Compound & Case & Functional & Remark & a_iso(¹¹B) [MHz] & Axial part b of the boron-11 hyperfine tensor (where A∥ = a + 2b) [MHz] \\
\hline
zincblende boron nitride & B-site Mn, charge -1, spin 5/2, about Td symmetry, nucleus: B with 4 N at 1.50 to 1.59 Å, 2.6 Å from the atom with the most spin, mean of 12 alike & HSE06 hybrid DFT & in a test radical the isotropic part was over 25% off the all-electron value & 2.22 & 1.26 \\